At the r2SCAN+rVV10 level, rocksalt-structured GaN with 8.33% of its cation sites taken by Be and 8.33% by Hf (0 GPa, Ga40Be4Hf4N48 quasirandom supercell, single configuration) shows a CN_eff(Ga) of 5.8, an average bond length l_av of Ga of 2.103 Å, a CN_eff(Hf) of 5.9, an average bond length l_av of Hf of 2.169 Å, a CN_eff(Be) of 3.0 and an average bond length l_av of Be of 1.714 Å.
According to r2SCAN+rVV10, antipolar orthorhombic (Pbca) ZrO2 with Ga on 6.25% of the cation sites and compensating vacancies on 1.56% of the O sites (clamped to the polar phase's (001) plane at -3% biaxial strain, in its own lowest orientation, one quasi-random Zr30Ga2O63 cell) has a CN_eff(Ga) of 5.2, an average bond length l_av of Ga of 1.997 Å, a CN_eff(Zr) of 6.7, an average bond length l_av of Zr of 2.138 Å, a CN_eff(O) of 3.4 and an average bond length l_av of O of 2.127 Å.
According to r2SCAN+rVV10, wurtzite GaN with Ca on 16.7% of the cation sites and Zr on 16.7% of the cation sites ((0001) film at -2% biaxial strain, one quasi-random Ga32Ca8Zr8N48 cell) has a CN_eff(Ga) of 3.9, an average bond length l_av of Ga of 1.950 Å, a CN_eff(Ca) of 4.0, an average bond length l_av of Ca of 2.272 Å, a CN_eff(Zr) of 3.9 and an average bond length l_av of Zr of 2.059 Å.
According to r2SCAN+rVV10, wurtzite-structure GaN with 16.7% of its cation sites occupied by Cr (0 GPa, Ga40Cr8N48 quasirandom supercell, single configuration) has a CN_eff(Ga) of 4.0, an average bond length l_av of Ga of 1.945 Å, a CN_eff(Cr) of 4.0, an average bond length l_av of Cr of 1.957 Å, a CN_eff(N) of 4.0 and an average bond length l_av of N of 1.947 Å.
According to r2SCAN+rVV10, wurtzite GaN with Zn on 8.33% of the cation sites and Hf on 8.33% of the cation sites ((0001) film at +2% biaxial strain, one quasi-random Ga40Zn4Hf4N48 cell) has a CN_eff(Ga) of 4.0, an average bond length l_av of Ga of 1.966 Å, a CN_eff(Zn) of 4.0, an average bond length l_av of Zn of 2.058 Å, a CN_eff(Hf) of 4.0 and an average bond length l_av of Hf of 2.056 Å.
At the r2SCAN+rVV10 level, wurtzite GaN with Zn on 37.5% of the cation sites and W on 12.5% of the cation sites (stress-free, one quasi-random Ga24Zn18W6N48 cell) shows a CN_eff(Ga) of 3.7, an average bond length l_av of Ga of 1.935 Å, a CN_eff(Zn) of 3.6, an average bond length l_av of Zn of 2.004 Å, a CN_eff(W) of 3.9 and an average bond length l_av of W of 1.877 Å.
According to r2SCAN+rVV10, layered hexagonal phase of GaN containing strontium at 25% and titanium at 25% of the cation sites, constrained to stay flat (0 GPa, Ga24Sr12Ti12N48 quasirandom supercell, single configuration) has a CN_eff(Ga) of 3.5, an average bond length l_av of Ga of 1.964 Å, a CN_eff(Sr) of 4.7, an average bond length l_av of Sr of 2.465 Å, a CN_eff(Ti) of 3.9 and an average bond length l_av of Ti of 1.959 Å.